DFT results

formula, symmetry, method, result
Cu1 Ga1 S1 Te1, "Cc, monoclinic", r²SCAN+rVV10, ρ_calc 5.44 g cm⁻³; ΔE vs. competing phases 38 meV/atom; crystal binding energy relative to isolated atoms 3.65 eV atom⁻¹
Cu2 S1 Se1, "R3m, rhombohedral", r2SCAN meta-GGA, ρ_calc 5.47 g cm⁻³; ΔE vs. competing phases 114 meV/atom; crystal binding energy relative to isolated atoms 3.45 eV atom⁻¹; density of states at the Fermi energy 0.73 per eV per atom
B11 C12 N9, "P-6m2, hexagonal", r2SCAN meta-GGA, ρ_calc 2.13 g cm⁻³; ΔE vs. competing phases 50 meV/atom; crystal binding energy relative to isolated atoms 7.07 eV atom⁻¹
HgZnSn2P4 (mercury zinc tin phosphide), "I-4, tetragonal", r²SCAN+rVV10, ρ_calc 5.50 g cm⁻³; ΔE vs. competing phases 25 meV/atom; crystal binding energy relative to isolated atoms 3.07 eV atom⁻¹